Simulation summary

Mg-Zr co-doped wurtzite AlN with 16.7% Mg and 16.7% Zr on the cation sites, (0001) growth plane, -2% biaxial strain, disorder represented by a single quasi-random Al32Mg8Zr8N48 supercell / r²SCAN+rVV10 (remark: this method missed its lab check) / high-frequency dielectric constant perpendicular to the c axis 4.93 / electronic dielectric constant along [0001] 5.14
La-substituted wurtzite AlN (8.33% cation-site substitution), (0001) growth plane, +1% biaxial strain, disorder represented by a single quasi-random Al44La4N48 supercell / r2SCAN (remark: the same calculation in r2SCAN+rVV10 missed its lab check) / high-frequency dielectric constant perpendicular to the c axis 4.67 / electronic dielectric constant along [0001] 4.80
wurtzite GaN with B on 25% of the cation sites, stress-free, one quasi-random Ga36B12N48 cell / HSE06 (remark: the same calculation in r2SCAN+rVV10 missed its lab check) / high-frequency dielectric constant perpendicular to the c axis 5.06 / electronic dielectric constant along [0001] 5.26
Sc-substituted wurtzite GaN (33.3% cation-site substitution), (0001) growth plane, -1% biaxial strain, disorder represented by a single quasi-random Ga32Sc16N48 supercell / r²SCAN+rVV10 (remark: this method missed its lab check) / high-frequency dielectric constant perpendicular to the c axis 5.71 / electronic dielectric constant along [0001] 5.90
wurtzite Al0.67Sc0.33N with Si on 2.08% of the cation sites and C on 2.08% of the anion sites, stress-free, one quasi-random Al31Sc16SiCN47 cell / LDA (remark: the same calculation in r2SCAN+rVV10 missed its lab check) / high-frequency dielectric constant perpendicular to the c axis 5.43 / electronic dielectric constant along [0001] 5.77
w-AlN with 8.33% In on the cation sublattice, ordered as complete columns parallel to c, Al44In4N48 supercell, cell shape and volume relaxed to zero stress / r²SCAN+rVV10 (remark: this method missed its lab check) / high-frequency dielectric constant perpendicular to the c axis 4.39 / electronic dielectric constant along [0001] 4.59
wz-Al0.75Sc0.25N with Si and compensating vacancies on 6.25% and 2.08% of the cation lattice sites, respectively, (0001) growth plane, +1% biaxial strain, disorder represented by a single quasi-random Al32Sc12Si3N48 supercell / LDA (remark: the same calculation in r2SCAN+rVV10 missed its lab check) / high-frequency dielectric constant perpendicular to the c axis 5.18 / electronic dielectric constant along [0001] 5.46
wurtzite GaN with Zn on 16.7% of the cation sites and Hf on 16.7% of the cation sites, (0001) film at +2% biaxial strain, one quasi-random Ga32Zn8Hf8N48 cell / r²SCAN+rVV10 (remark: this method missed its lab check) / high-frequency dielectric constant perpendicular to the c axis 6.01 / electronic dielectric constant along [0001] 6.14
La-substituted wurtzite AlN (33.3% cation-site substitution), (0001) growth plane, -2% biaxial strain, disorder represented by a single quasi-random Al32La16N48 supercell / PBEsol (remark: the same calculation in r2SCAN+rVV10 missed its lab check) / high-frequency dielectric constant perpendicular to the c axis 6.74 / electronic dielectric constant along [0001] 6.75
Zn-Si co-doped wurtzite AlN with 16.7% Zn and 16.7% Si on the cation sites, (0001) growth plane, 0% biaxial strain, disorder represented by a single quasi-random Al32Zn8Si8N48 supercell / r2SCAN (remark: the same calculation in r2SCAN+rVV10 missed its lab check) / high-frequency dielectric constant perpendicular to the c axis 4.45 / electronic dielectric constant along [0001] 4.64
Y-substituted wurtzite Ga0.75Sc0.25N (12.5% cation-site substitution), cell and ions relaxed to zero stress, single Ga30Sc12Y6N48 SQS cell / LDA (remark: the same calculation in r2SCAN+rVV10 missed its lab check) / high-frequency dielectric constant perpendicular to the c axis 6.33 / electronic dielectric constant along [0001] 6.53
Mg-Nb co-doped wurtzite GaN with 4.17% Mg and 2.08% Nb on the cation sites, cell and ions relaxed to zero stress, single Ga45Mg2NbN48 SQS cell / r2SCAN (remark: the same calculation in r2SCAN+rVV10 missed its lab check) / high-frequency dielectric constant perpendicular to the c axis 5.46 / electronic dielectric constant along [0001] 5.64
Lu-substituted wurtzite AlN (33.3% cation-site substitution), (0001) growth plane, +1% biaxial strain, disorder represented by a single quasi-random Al32Lu16N48 supercell / PBEsol (remark: the same calculation in r2SCAN+rVV10 missed its lab check) / high-frequency dielectric constant perpendicular to the c axis 5.49 / electronic dielectric constant along [0001] 5.74
Zn-Ti co-doped wurtzite Al0.67Sc0.33N with 8.33% Zn and 8.33% Ti on the cation sites, cell and ions relaxed to zero stress, single Al24Sc16Ti4Zn4N48 SQS cell / LDA (remark: the same calculation in r2SCAN+rVV10 missed its lab check) / high-frequency dielectric constant perpendicular to the c axis 6.01 / electronic dielectric constant along [0001] 6.51
Mg-Hf co-doped wurtzite AlN with 8.33% Mg and 8.33% Hf on the cation sites, (0001) growth plane, 0% biaxial strain, disorder represented by a single quasi-random Al40Mg4Hf4N48 supercell / PBEsol (remark: the same calculation in r2SCAN+rVV10 missed its lab check) / high-frequency dielectric constant perpendicular to the c axis 4.88 / electronic dielectric constant along [0001] 5.19
Ca-Zr co-doped wurtzite GaN with 8.33% Ca and 8.33% Zr on the cation sites, cell and ions relaxed to zero stress, single Ga40Ca4Zr4N48 SQS cell / r2SCAN (remark: the same calculation in r2SCAN+rVV10 missed its lab check) / high-frequency dielectric constant perpendicular to the c axis 5.72 / electronic dielectric constant along [0001] 5.89
Sr-Si co-doped wurtzite AlN with 4.17% Sr and 4.17% Si on the cation sites, cell and ions relaxed to zero stress, single Al44Sr2Si2N48 SQS cell / PBEsol (remark: the same calculation in r2SCAN+rVV10 missed its lab check) / high-frequency dielectric constant perpendicular to the c axis 4.70 / electronic dielectric constant along [0001] 4.89
B-substituted wurtzite Al0.67Sc0.33N (16.7% cation-site substitution), (0001) growth plane, 0% biaxial strain, disorder represented by a single quasi-random Al24Sc16B8N48 supercell / LDA (remark: the same calculation in r2SCAN+rVV10 missed its lab check) / high-frequency dielectric constant perpendicular to the c axis 5.79 / electronic dielectric constant along [0001] 5.93
wurtzite AlN with Lu on 4.17% of the cation sites, stress-free, one quasi-random Al46Lu2N48 cell / LDA (remark: the same calculation in r2SCAN+rVV10 missed its lab check) / high-frequency dielectric constant perpendicular to the c axis 4.59 / electronic dielectric constant along [0001] 4.80
Y-substituted wurtzite AlN (8.33% cation-site substitution), (0001) growth plane, -1% biaxial strain, disorder represented by a single quasi-random Al44Y4N48 supercell / PBEsol (remark: the same calculation in r2SCAN+rVV10 missed its lab check) / high-frequency dielectric constant perpendicular to the c axis 4.83 / electronic dielectric constant along [0001] 5.05
wurtzite GaN with Y on 16.7% of the cation sites, (0001) film at 0% biaxial strain, one quasi-random Ga40Y8N48 cell / r2SCAN (remark: the same calculation in r2SCAN+rVV10 missed its lab check) / high-frequency dielectric constant perpendicular to the c axis 5.74 / electronic dielectric constant along [0001] 5.84
Ga-substituted wurtzite Al0.75Sc0.25N (16.7% cation-site substitution), (0001) growth plane, +3% biaxial strain, disorder represented by a single quasi-random Al28Sc12Ga8N48 supercell / LDA (remark: the same calculation in r2SCAN+rVV10 missed its lab check) / high-frequency dielectric constant perpendicular to the c axis 5.43 / electronic dielectric constant along [0001] 5.71
Ca-Si co-doped wurtzite GaN with 16.7% Ca and 16.7% Si on the cation sites, cell and ions relaxed to zero stress, single Ga32Ca8Si8N48 SQS cell / LDA (remark: the same calculation in r2SCAN+rVV10 missed its lab check) / high-frequency dielectric constant perpendicular to the c axis 5.68 / electronic dielectric constant along [0001] 5.78
Mg-Ti co-doped wurtzite AlN with 8.33% Mg and 8.33% Ti on the cation sites, (0001) growth plane, -1% biaxial strain, disorder represented by a single quasi-random Al40Mg4Ti4N48 supercell / LDA (remark: the same calculation in r2SCAN+rVV10 missed its lab check) / high-frequency dielectric constant perpendicular to the c axis 4.89 / electronic dielectric constant along [0001] 5.28